Li₃ClI₂ (#44), Se_I defect, 1 in 10 by r2SCAN+D3(BJ)-ATM → total spin magnetic moment of the cell 1 μ_B, highest spin magnetic moment among all atomic sites 0.545 μ_B
dehydroxylated pyrophyllite (Al2Si4O11) (P-1), sheet, 2 layers by LDA → valence band maximum below the vacuum level 7.2 eV
(110) SrCa₃Zn₂ surface (#99), 5.3 Å film by BLYP (remark: doubtful) → electronic DOS in a window of about ±0.2 eV centered on the Fermi energy 0.969 states/eV per atom
(110) Mg₄AgIn₅ surface (#123), 6.8 Å film by r2SCAN+SOC (remark: doubtful) → electronic DOS in a window of about ±0.2 eV centered on the Fermi energy 0.441 states/eV per atom
Ta₂Ru₃IrAl₂ (#99) by r²SCAN → calculated electronic band gap 0.0 eV
(100) FePdNi₄ surface (#12), 7.5 Å film by PET-OMat-S (machine-learned potential) → E_surf 2.3 J/m^2
In3Ga2Al3P8 (Pm), neutral Ga-on-Al antisite (site 3 of 3), 32-atom cell, from the pure elements by LDA (remark: doubtful: it includes the strain energy of another functional's geometry) → defect formation enthalpy ΔHf 0.4 eV
In₅GaP₅As (#25), V_P⁰ defect (site 1 of 5), 24-atom cell by HSE06 (remark: doubtful) → total spin magnetic moment of the cell 0.000 μ_B, highest spin magnetic moment among all atomic sites 0.001 μ_B
Zr₆SeS₃ (#38) by PET-MAD-S 1.6 (machine-learned potential) → shear modulus (VRH average) 45.08 GPa, Hill-averaged Young's modulus 111.4 GPa, ω_max(Γ) of the simulation cell 299.9 cm^-1, energy relative to the composition-weighted average of Zr₃Se₂ and Zr₃S₂ in their I4/mmm forms 12.81 meV atom⁻¹, Poisson's ratio (Voigt–Reuss–Hill average) 0.236, longitudinal sound velocity vl (polycrystalline) 4.710 km/s
BaLaAgS₃ (#63), Bi_S defect (5-fold site), 1 in 18 by HSE06 (remark: doubtful: it includes the strain energy of another functional's geometry) → substitutional energy 3.4 eV
SrMnTeO₆ (#149) by r²SCAN → V/N 13 Å³/atom
NbMn4In (F-43m), neutral In vacancy, 24-atom cell by PBEsol → electronic DOS in a window of about ±0.4 eV centered on the Fermi energy 1.249 states/eV per atom, DOS spin polarization near EF 28.22 %, total spin magnetic moment of the cell 8.937 μ_B, highest spin magnetic moment among all atomic sites 1.141 μ_B
(100) AlSiP₃ surface (#62), 8.8 Å film by SCAN (remark: doubtful: it includes the strain energy of another functional's geometry) → E_surf 0.8 J/m^2
(010) Cd₂HgTe₃ surface (#9), 6.9 Å film by HSE06 → E_surf 0.2 J/m^2
(110) Nb₃Cr surface (#225), 9.0 Å film by SOGGA → electronic DOS in a window of about ±0.2 eV centered on the Fermi energy 1.118 states/eV per atom
SrZn2F6 (P-31m), (11-20) surface, 5.3 Å film by HSE06 → calculated electronic band gap 7.0 eV